Task: estimate the optB86b-vdW on r2SCAN geometries result for Al dissolved in TiSi2 (titanium disilicide) [Fddd, No. 70] (chemical potentials bounded by the elemental phases or spontaneous vacancy formation, competing compounds not considered) (remark: the same calculation in r2SCAN missed its lab check).
Answer: equilibrium Ea for Si-vacancy-assisted diffusion from the ground-state site, Ti-rich 2.36 eV and equilibrium Ea for Si-vacancy-assisted diffusion from the ground-state site, Si-rich 3.18 eV

Q: What does optB88-vdW//r2SCAN+rVV10 give for the reaction O-H* + Ru(tmm)(CO)3 → O-Ru(CO)3(tmm·H)* (Ru(tmm)(CO)3 = tricarbonyl(trimethylenemethane)ruthenium) on amorphous SiO2 with 4.1 OH per nm² (1.45 nm² cell) (remark: not checked against measurements; one patch of a glass that a learned potential made; the reference surface relaxed to a lower form; the slab has a lower form)?
A: The ΔE_rxn (separated reactants → adsorbed products) is -1.30 eV.

Q: What does transition-state theory on CCSD(T)//PBE0-D3(BJ) give for the gas-phase reaction Ti(iPr)Cl3 → TiHCl3 + propene (remark: not checked against measurements; the saddle lies below the separated products)?
A: The decadic logarithm of k∞ in s⁻¹ at a temperature of 200 °C is -2.5, the decadic logarithm of k∞ in s⁻¹ at a temperature of 300 °C is 0.2 and the decadic logarithm of k∞ in s⁻¹ at a temperature of 400 °C is 2.1.

Q: What does scalar-relativistic ωB97M-V give for the isolated neutral Na–Sr diatomic system (lowest state found, referenced to the free atoms) (remark: not checked against measurements)?
A: The interaction potential at an internuclear distance of 0.2 Å is 7998.2 eV, the interaction potential at an internuclear distance of 0.25 Å is 5014.8 eV, the interaction potential at an internuclear distance of 0.3 Å is 3280.8 eV, the interaction potential at an internuclear distance of 0.35 Å is 2236.7 eV, the interaction potential at an internuclear distance of 0.4 Å is 1588.0 eV and the interaction potential at an internuclear distance of 0.45 Å is 1168.6 eV.

Q: What does LDA give for w-Al0.83Sc0.17N:Gd with Gd at 2.08% of cation sites (zero stress, one Al39Sc8GdN48 SQS supercell, coherent switching path through the planar layered-hexagonal structure) (remark: not checked against measurements)?
A: The polarization switching barrier is 117.1 meV per formula unit and the energy of the polarization-reversed state with respect to the starting state, for a fixed dopant arrangement is 1.4 meV per formula unit.

Q: What does harmonic transition-state theory on RPBE//rev-vdW-DF2 give for MoO(OH)* → MoO* + OH* on Mo(110)?
A: The log10 of the rate constant of the forward reaction in s⁻¹ at 200 °C is 7.3, the log10 of the rate constant of the forward reaction in s⁻¹ at 300 °C is 8.3, the log10 of the rate constant of the forward reaction in s⁻¹ at 400 °C is 9.0 and the log10 of the site-normalized backward rate constant in s⁻¹ at unit coverages, 300 °C is 10.6.

Q: What does optB88-vdW on rev-vdW-DF2 geometries give for an ordered monolayer of the carboxylic acid C12H24O2 (R-COOH → RCOO* + ½ H2, R = undecyl) on bare Cu(111) (4.55 molecules per nm², 1 per cell) (remark: not checked against measurements; noisy by about 0.05 eV)?
A: The Φ_bare is 5.06 eV.

Q: What does rev-vdW-DF2 give for the surface reaction Ti(HF)NF3_ads → TiNF3_ads + HF_ads at the N/Ti-terminated (100) surface of TiN (remark: freeing the products takes more than this barrier; a reactant or product has no intact minimum)?
A: The stretched Ti-F bond length in the TS geometry (bond breaking) is 3.48 angstrom, the magnitude of the imaginary vibrational wavenumber at the saddle point, slab kept rigid is 44 cm^-1, the q_ads(TS), net Bader charge is -1.42 e and the ZPE(TS) − ZPE(reactant state) is 0.01 eV.

Q: What does TASK give for H interstitial near the amorphous Al2O3/amorphous In3GaZn2O8 interface (site in a-Al2O3 at 2.3 Å from interface no. 1, bound to 1 O in the +1 state and to 1 Ga plus 1 In in the -1 state) (remark: one site in one model; one charge is only metastable; its depth differs with its charge; the same calculation in HSE06 missed its lab check)?
A: The thermodynamic charge-state transition energy (+1/-1) measured from the valence band top of amorphous In3GaZn2O8 is 2.47 eV.

Task: estimate the PBE0-D3(BJ)//ωB97X-D3(BJ) result for the gas-phase ion-pair formation e⁻ + AlHEt2 → AlEt2⁺ + H⁻ + e⁻ (remark: not checked against measurements).
Answer: thermochemical onset at 0 K 8.88 eV

Q: What does r2SCAN+rVV10 give for the reaction Mo(cht)(CO)3 → Mo(cht)(CO)2* + CO* (Mo(cht)(CO)3 = tricarbonyl(cycloheptatriene)molybdenum) at a full inhibitor layer of bis(dimethylamino)dimethylsilane (bound by SiMe2(NMe2)2 → SiC4H12N* + C2H6N*; 1.3 per nm²) on W(110) (clean surface) (1.48 nm² of surface per supercell) (remark: not checked against measurements; from a constrained structure, not a true saddle; the inhibitors move aside, over an unknown barrier; the top may be a constrained point on the way into the layer)?
A: The ΔETS (vs. separated reactants) is 0.83 eV and the change in transition-state energy on inhibition, inhibited minus uninhibited, most favourable site on each surface is 6.90 eV.

Q: What does r2SCAN on r2SCAN+rVV10 geometries give for reacted AlMe2(OiPr) (split into C4H10AlO (on Si) and CH3 (on Si)) on bare Si(100) slab with p(2×2) dimer buckling (adsorbed at an areal density of 0.85/nm²) (remark: other products may be lower)?
A: The ΔE_vac (adsorbate-covered minus adsorbate-free surface) is -1.23 eV.

Q: What does r2SCAN give for an In atom (bonded to 4 O; 3.02 Å from the defect) at an O vacancy (charge +2; the missing O was bonded to 3 In and 1 Zn; nearest metals Zn at 2.5 Å, In at 2.6 Å, In at 2.7 Å, In at 2.7 Å and In at 3.0 Å) in amorphous In-Zn oxide (In:Zn = 5:1) (remark: such values missed their lab check, which had only other elements; a learned potential made the glass)?
A: The ¹¹⁵In C_Q is 290 MHz and the asymmetry ηQ of the quadrupole coupling tensor is 0.57.

Task: estimate the ωB97M-V//ωB97X-D3(BJ) result for the gas-phase dissociation InBr3(PMe3)⁻ → InBr2(PMe3) + Br⁻ (remark: not checked against measurements).
Answer: D(0 K) 1.71 eV

Q: What does HSE06 give for Pt replacing Ga (Pt_{Ga}) in wurtzite gallium nitride (charge 0, spin 3/2, about C3v symmetry, nucleus: Ga with 4 N at 1.93 to 1.95 Å, 3.21 Å from the atom with the most spin, mean of 6 alike)?
A: The ⁶⁹Ga quadrupole coupling constant is -4.41 MHz, the asymmetry of the EFG tensor is 0.19, the net unpaired spin inside the atomic Voronoi polyhedron is 0.009 electrons, the atomic s spin population ρs (PAW sphere) is -0.001 electrons, the p-projected spin magnetization within the atom's PAW sphere is -0.001 electrons and the d-orbital spin population in the atom's PAW sphere is 0.007 electrons.

Task: estimate the HSE06 result for polar orthorhombic (Pca21) Hf0.5Zr0.5O2 with Ho on 6.25% of the cation sites and compensating vacancies on 1.56% of the O sites (stress-free, one quasi-random Hf15Zr15Ho2O63 cell).
Answer: mean static relative permittivity at constant strain 22.7, ε11^S (static, a = long axis) 19.6, ε22(0), electronic plus ionic, at fixed strain 24.0 and clamped static relative permittivity along the polar axis c 24.6

Task: estimate the r2SCAN-D4//PBE0-D3(BJ) result for the gas-phase reaction CdMe2 → CdMe + Me (remark: the same calculation in ωB97M-V missed its lab check).
Answer: bond dissociation energy at 298 K (as an enthalpy) 238.8 kJ/mol

Q: What does HSE06 ΔSCF on r2SCAN+rVV10 geometries give for a C atom (in C6H16HfN2; bonded to 2 H, N and C; C-N 1.45 Å, C-C 1.52 Å) of the adsorbed product of the step O-H* + O-Hf(NEtMe)3* → (O)2Hf(NEtMe)2* + HNEtMe (earlier: Hf(NEtMe)4 binds at O-H and loses NEtMe as HNEtMe) on hydroxyl-covered (0001) face of alpha-Al2O3 bearing 15.3 bridged OH groups per square nanometre (adsorbed at an areal density of 0.73/nm²) (remark: its lab check passed, but had no case like this; the product may have lower forms)?
A: The C 1s core-level binding energy (CLBE, from the surface's pre-adsorption vacuum level, aligned to one measured peak) is 289.70 eV.

Task: estimate the r2SCAN on r2SCAN+rVV10 geometries result for the reaction Ti-O + NH3 → Ti-NH2 + H-O of one molecule with one Ti-O bond in amorphous-phase TiO2 (attack at the Ti of one TiO5 unit, 1.82 Å bond taken as typical, leaving O shared by 2 Ti with a bridging angle of 146°) (remark: not checked against measurements; a learned potential made the glass; other bonds change too; the search is unsure in glasses with a metal).
Answer: encounter complex energy relative to the infinitely separated molecule and glass 1.39 eV

Q: What does r2SCAN give for an O atom (of a hydroxyl; neighbours Ga at 1.90 Å (which has 4 O), Ga at 1.90 Å (4 O); H at 1.002 Å; 1.0 Å from the defect) at an O vacancy holding two H (charge +2; as one H on metal and a hydroxyl; the missing O was bonded to 1 In and 2 Ga; nearest metals In at 2.0 Å, Ga at 2.2 Å, Ga at 2.2 Å, Ga at 3.2 Å and In at 3.3 Å) in amorphous InGaO_x (In/Ga = 1/1) (remark: not checked against measurements; a learned potential made the glass; the structure isn't a minimum in HSE06; without the cell's charged background, about 0.2 eV higher per unit of positive charge; with the core hole its sign may differ)?
A: The O 1s XPS binding energy shift (initial-state approximation) referenced to the mean of all O sites in the defect-free film is 0.92 eV and the initial-state O 1s core-level binding energy shift relative to the same atom in the defect-free structure is 1.53 eV.

Q: What does HSE06 on r2SCAN geometries give for a Zn atom (bonded to 4 O; 3.24 Å from the defect) at an O vacancy (charge 0; the missing O was bonded to 1 In, 1 Ga and 1 Zn; nearest metals Zn at 1.7 Å, In at 2.0 Å, Ga at 2.6 Å, Zn at 3.2 Å and Ga at 3.6 Å) in amorphous In-Ga-Zn-O (In:Ga:Zn = 1:3:2) (remark: such values missed their lab check; a learned potential made the glass)?
A: The ⁶⁷Zn quadrupolar coupling constant C_Q is 25.8 MHz.

Task: estimate the one-shot HSE06 on r2SCAN+rVV10 orbitals and geometries result for free-standing HfO2(111) (cubic P-43m parent phase, thickness of 5 cation layers) (44 Å² surface cell, 4 H2O added to each of the top and bottom faces) (remark: not checked against measurements).
Answer: ΔE_bulk of the parent phase relative to the m-phase (P21/c) 184.8 meV per cation

Task: estimate the r2SCAN on HSE06 geometries result for N on O's site next to a vacancy of Ga in β-Ga2O3 [C2/m] (charge -1, spin 1/2, on the Ga site with 4 O at a mean 1.84 Å and the O site with 3 Ga at a mean 1.87 Å, about C1 symmetry, nucleus: O with 3 Ga at 1.89 to 1.94 Å, 2.62 Å from the atom with the most spin) (remark: this charge is never the stable one).
Answer: nuclear quadrupole coupling constant of ¹⁷O 2.97 MHz and net unpaired spin inside the atomic Voronoi polyhedron 0.027 electrons

Q: What does RPBE//rev-vdW-DF2 give for the splitting of adsorbed Ta(NH2)Cl5 into adsorbed Ta(NH)Cl5 and one hydrogen adatom on the nitrogen-terminated (10-11) plane of epsilon-phase TaN (remark: this method puts whole depositions too far uphill)?
A: The reaction energy E_rxn, non-interacting separate adsorbates is -1.44 eV.